Calculated properties

Calculations on the gas-phase protolysis WH3Cl2 + H2 → WH4Cl + HCl with collision-limit rate theory on CCSD(T)//ωB97X-D3(BJ) (remark: the same calculation in ωB97M-V missed its lab check on rates; no saddle was found, and the real rate may be far lower; a second search found a slower path, over a saddle; strong spin-orbit coupling is left out) yield an upper bound on log10(k_∞/cm³ molecule⁻¹ s⁻¹) at 100 °C of -27.8, an upper bound on log10(k_∞/cm³ molecule⁻¹ s⁻¹) at 200 °C of -23.5, an upper bound on log10(k_∞/cm³ molecule⁻¹ s⁻¹) at 300 °C of -20.8 and an upper bound on log10(k_∞/cm³ molecule⁻¹ s⁻¹) at 400 °C of -18.8.
Calculations on a Zr atom (in C9H17N2Zr; bonded to 2 N and 5 C, and to 2 O of the surface) of the adsorbed product of the step ZrCp(NMe2)3 → Zr(C5H5)(NMe2)2* + NMe2* on bare wurtzite ZnO(10-10) (coverage 0.75 per nm²) with HSE06 ΔSCF on r2SCAN+rVV10 geometries (remark: its lab check passed, but had no case like this; its calibration, in a metal, may not carry over; the product may have lower forms; less sure for a transition metal in a compound) yield a BE(Zr 3d5/2) relative to E_vac of the surface prior to adsorption (single-line experimental calibration) of 187.04 eV.
With ωB97X-D3(BJ), we obtain for the In(CH3O)2(CH3) + CH3OH → In(CH3O)3 + CH4 TS (protolysis, gas phase) (singlet path) a bond-forming H···C distance of 1.40 Å and a Mayer bond order of the incipient H···C bond of 0.49.
With DFT-HSE06, we obtain for a Hf substitutional on Al next to a N substitutional on O (HfAl–NO) in θ-Al2O3 (space group C2/m) (charge -1, spin 1/2, on the Al site with 6 O at a mean 1.93 Å and the O site with 4 Al at a mean 1.93 Å, about Cs symmetry, nucleus: N with 3 Al at 1.80 to 1.95 Å and 1 Hf at 2.02 Å, part of the defect, 2.02 Å from the atom with the most spin) a ¹⁴N A-tensor eigenvalue of smallest magnitude of 0.28 MHz, a nitrogen-14 hyperfine interaction tensor eigenvalue with the middle absolute value of 0.60 MHz, a largest-magnitude principal component of the nitrogen-14 hyperfine interaction of 1.25 MHz and a part of the ¹⁴N hyperfine constant a_iso due to core-electron spin polarization of 0.33 MHz.
With r2SCAN molecular dynamics, we obtain for the recoil ejection of O from the surface of bare anatase TiO2(001) (kick along the outward normal to the O atom, which has 3 O-Ti bonds to the surface and lies 0.92 Å below the highest atom, 1.28 nm² cell at 0 K) (remark: not checked against measurements) an outward E_kin of O after escape (estimate for 11.44 eV recoil) of 0.44 eV and an outward E_kin of O after escape (estimate for 12.28 eV recoil) of 1.50 eV.
With DFT-r2SCAN, we obtain for a Sn substitutional on Ga next to interstitial N (Sn_Ga–N_i) in wurtzite GaN (charge 0, C1 but nearly Cs symmetry, local vibrational mode: the 3rd highest of 4, in a phonon gap) a KE(defect N)/KE(mode) of 0.35, a fractional contribution to the kinetic energy of the mode from one nitrogen atom located 1.57 Å from the defect nitrogen of 0.35, a fraction of the mode's kinetic energy on a Ga atom 1.83 Å from the defect's N atom of 0.05 and a vibration angle of the defect's N atom with respect to the c-axis of 54 deg.
With rev-vdW-DF2, we obtain for an ordered monolayer of the thiol C18H38S (R-SH → RS* + ½ H2, R = octadecyl) on bare Cu(110) (5.58 molecules per nm², 1 per cell) (remark: not checked against measurements; without the metal adatoms that real thiolates bind; a thicker slab binds a little more weakly) an energy change per molecule on reaction of the gas with the uncoated surface (negative if energy is released) of -2.83 eV and a reaction energy per unit area relative to the uncoated surface and gas-phase molecules (negative = favorable) of -15.8 eV/nm².
Calculations on an O atom (bonded to 2 In and 2 Zn; 2.50 Å from the defect) at an O vacancy holding two H (charge +2; as one H on metal and a hydroxyl; the missing O was bonded to 4 In; nearest metals In at 2.2 Å, In at 2.2 Å, In at 2.5 Å, Zn at 3.0 Å and In at 3.1 Å) in amorphous In-Ga-Zn oxide (In:Ga:Zn = 2:1:3) with HSE06 on r2SCAN geometries (remark: such values missed their lab check; a learned potential made the glass; includes a lasting rearrangement of the glass) yield a ¹⁷O NMR quadrupolar coupling parameter C_Q of -2.24 MHz.
Calculations on diffusion of the interstitial N in bulk C11b MoSi2 with DFT-PBEsol (remark: not checked against measurements) yield an E_m of 0.94 eV.
Calculations on a Zn atom (with a share of the trapped electrons; neighbours O at 1.93 and 1.96 Å; H at 2.05 Å; nearest metal Zn at 2.35 Å; 1.82 Å from the defect) at an O vacancy with one H 2.6 Å away (charge -1; as H on metal; the missing O was bonded to 1 Ga and 2 Zn; the metals nearest to the vacant site are Zn at 1.4 Å, Zn at 1.5 Å, Zn at 1.8 Å, Ga at 2.5 Å and Zn at 2.9 Å) in amorphous gallium zinc oxide with an atomic Ga:Zn ratio of 1:5 with r2SCAN ΔSCF (remark: not checked against measurements; a learned potential made the glass; it may ionize in a larger cell; metals trap two of the electrons, and in HSE06 such forms are almost never as stable as charge +1; without the cell's charged background, about 0.2 eV higher per unit of positive charge) yield a Zn 2p BE shift vs. mean Zn BE of the defect-free film of 0.29 eV.
With r2SCAN ΔSCF on r2SCAN+rVV10 geometries, we obtain for an F atom (in F4H3N2W; bonded to W) of the adsorbed product of the step O-WF5* + N2H4 → O-WF4(NHNH2)* + HF (earlier: WF6 binds at O-H and loses F as HF) on α-cristobalite SiO2(101) slab with single (Q3) silanols at a coverage of 4.9 nm⁻² (coverage 0.61 per nm²) (remark: its lab check passed, but had no case like this; the product may have lower forms; less sure, as electrons probably drifted into a level that the hole pulls down) a BE(F 1s) relative to E_vac of the surface prior to adsorption (single-line experimental calibration) of 691.19 eV.
With one-shot HSE06 on r2SCAN+rVV10 orbitals and geometries, we obtain for a freestanding (010)-oriented nonpolar Pbcn HfO2 thin film with a thickness of 6 cation layers (indexed on a 4.9 × 5.7 × 5.2 Å cell, with 2 H2O taken up on each face per 25 Å² cell) (remark: not checked against measurements) a bulk energy difference ΔE, parent phase minus monoclinic (P21/c) phase of 65.4 meV per cation.